Simulation summary

polycrystalline fcc Ag interconnect line with no liner, depth-to-width ratio 2, at 295 K, specularity p = 0, grain length equal to conductor width by r²SCAN + a Boltzmann-Landauer line model (remark: not checked against measurements; some of the line model's inputs missed their lab checks) => resistivity from phonon scattering 1.73 μΩ cm, resistivity added by wall scattering (10 nm wide trench) 6.18 μΩ cm, resistivity added by wall scattering (20 nm wide trench) 3.09 μΩ cm